DFT results

AlH(CH<sub>3</sub>)<sub>2</sub> + H<sub>2</sub>O<sub>2</sub> → Al(CH<sub>3</sub>)<sub>2</sub>(OOH) + H<sub>2</sub> (gas-phase protonolysis) by ωB97X-D3(BJ) -> S(TS) − S(separated reactants) at 298 K and 1 bar on the singlet spin surface -160.8 J/(mol K), zero-point energy correction to the activation enthalpy from separated reactants (singlet pathway) -1.4 kJ mol⁻¹
WCl<sub>5</sub> + HCOOH → W(HCOO)Cl<sub>4</sub> + HCl (gas-phase protonolysis) by ωB97X-D3(BJ) -> S(TS) − S(separated reactants) at 298 K and 1 bar on the doublet spin surface -148.7 J/(mol K), zero-point energy of the doublet transition state relative to the separated reactants -7.5 kJ mol⁻¹